DFT results

HSE06 gives substitutional Si on the B site in BaZn(BO₃)F [P6̄] an E(+/0) - E_VBM of 3.15 eV, an E_CBM - E(+/0) of 2.32 eV, an E(0/-) - E_VBM of 3.91 eV and an E_CBM - E(0/-) of 1.57 eV.
r2SCAN with HSE06 band edges gives S on F's site in alpha-AlF3 [R-3c] (remark: further charges may be stable) an E(0/-) - E_VBM of 6.50 eV and an E_CBM - E(0/-) of 4.01 eV.
r2SCAN+rVV10 with HSE06 band edges gives a H interstitial defect in TlAgTe [Pnma] an E(+/-) - E_VBM of 0.73 eV and an E_CBM - E(+/-) of 0.36 eV.
r2SCAN+rVV10 with HSE06 band edges predicts that a native Cd interstitial in wurtzite cadmium(II) sulfide [P6₃mc] (remark: further charges may be stable) has an E(2+/+) - E_VBM of 1.82 eV, an E_CBM - E(2+/+) of 0.41 eV, an E(+/0) - E_VBM of 1.99 eV and an E_CBM - E(+/0) of 0.24 eV.
r2SCAN+rVV10 with HSE06 band edges gives Ni on Mg's site in MgHg3Te4 [P-43m] an E(+/0) - E_VBM of 0.02 eV, an E_CBM - E(+/0) of 0.74 eV, an E(0/-) - E_VBM of 0.73 eV and an E_CBM - E(0/-) of 0.04 eV.
HSE06 predicts that Li on Cd's site in NaCdAs [Pnma] has an E(0/-) - E_VBM of 0.02 eV and an E_CBM - E(0/-) of 0.22 eV.
HSE06 gives an Al–In defect pair (Al(Hf)–In(Hf)) in baddeleyite-type hafnium dioxide (remark: the host may rearrange around Al_Hf–In_Hf(+1); a lower state of Al_Hf–In_Hf(+1) may be missing; the host may rearrange around Al_Hf–In_Hf(0)) an E(+/0) - E_VBM of 0.38 eV and an E_CBM - E(+/0) of 5.31 eV.
r2SCAN with HSE06 band edges predicts that B vacancy in Ba4B2ON4 [Cmce] has an E(0/-) - E_VBM of 2.96 eV, an E_CBM - E(0/-) of 1.05 eV, an E(-/3-) - E_VBM of 3.05 eV and an E_CBM - E(-/3-) of 0.95 eV.